Simulation summary

- incoming H atom adsorbed on Mo(110) with 6.8 N per nm² already on the surface, in-plane cell area 1.75 nm²: RPBE//rev-vdW-DF2 (remark: the same calculation in rev-vdW-DF2 missed its lab check on clean surfaces; the clean surface's cell may differ in width) adsorption energy difference from the bare surface (positive if weaker) 0.16 eV
- incoming H atom adsorbed on Ru(0001) with 15.7 Si per nm² already on the surface, in-plane cell area 1.59 nm²: optB88-vdW//rev-vdW-DF2 (remark: the same calculation in rev-vdW-DF2 missed its lab check on clean surfaces; the search may have missed a lower arrangement of the layer; the clean surface's cell may differ in width) adsorption energy difference from the bare surface (positive if weaker) 0.20 eV